Simulation summary

monolayer TiOF2 in the NbOI2 structure (geometry optimization started from a polar phase) was studied in DFT-r2SCAN (remark: not checked against measurements; the polar form is unstable; another form is lower than the polar one), where its M–O chain-axis lattice parameter equals 3.745 Å, its unit-cell length along the halogen-bridged direction equals 6.108 Å, its thickness between the outermost atomic planes equals 2.48 Å, its metal-metal distance alternation across the halogen bridges, long minus short equals 0.000 Å, its in-plane component of the 2D polarization equals 244 pC/m and its Z_eff per metal atom over its polar displacement equals 9.1 e.